cubic ZrPtSi [F-43m, no. 216]; DFT (PBE); min. optical phonon freq. at Γ (imag. as negative): 205.1 cm⁻¹
trigonal In2Ga3AlAs6 [P3m1, no. 156], +0.5% isotropic strain within the (0001) plane; PBE0; calculated energy band gap: 1.5 eV
monoclinic LaScSi2O7 [C2, no. 5], at 12 gigapascals; DFT (PBEsol); unit-cell parameter a: 6.807 Å; b-axis length: 8.189 Å; lattice constant c: 4.606 Å; ρ: 4.601 g/cm^3; mean NN distance: 1.714 Å; min. La–1NN distance: 2.311 Å
monoclinic ScGaO3 [Cm, no. 8]; DFT (PBE); unit-cell parameter a: 12.01 Å; b-axis length: 3.134 Å; lattice constant c: 6.465 Å; ρ: 4.634 g/cm^3; mean NN distance: 1.965 Å; angle between the a and c axes of the conventional cell: 106.6 °
monoclinic InGa5N6 [Cm, no. 8]; DFT (PBE); calculated lowest direct band-gap energy E_dir: 1.081 eV
monoclinic SnGe3Te4 [C2/m, no. 12], uniaxially strained by +0.8% along [001]; DFT (PBEsol); E_strain: 0.374 meV/atom; uniaxial normal stress (compression negative): 0.583 GPa
rhombohedral InGa4AlP6 [R3, no. 146], +1% isotropic strain within the (0001) plane; DFT (PBEsol); ε⊥ (normal to the (0001) plane): -0.427 %
AlB2-type HoB2, -2% isotropic strain within the (0001) plane; PBE+U (remark: doubtful); DOS near EF (about ±0.2 eV): 0.360 states/eV per atom; spin polarisation near the Fermi level: -8.18 %
cubic TiO2 [Fm-3m, no. 225], cell parameters taken from HfO2; hybrid DFT (HSE06); calculated lowest direct band-gap energy E_dir: 2.836 eV [lab value: unstrained TiO2 (anatase, I41/amd): smallest direct gap = 3.5 eV]
rhombohedral Rb2SBr3I3 [R3m, no. 160]; DFT (PBEsol); volume per atom: 34 Å³ per atom
rhombohedral BiFeS3 [R3m, no. 160]; revPBE; DOS near EF (about ±0.2 eV): 0.681 states/eV per atom; spin polarisation near the Fermi level: -56.04 %; maximum site-projected spin moment: 2.510 Bohr magnetons
orthorhombic HfZrN [Cmmm, no. 65], -0.8% isotropic strain within the (100) plane; r2SCAN+rVV10; total density of states (TDOS) at EF: 0.407 states/eV per atom